Simulation summary

Formula; Space group; Functional; Compression modulus [GPa]
AuInTe2; I-42d; MACE-MPA-0 (machine-learned potential); 43
trigonal BaSr₂O₃; P3̄m1; PBEsol; 87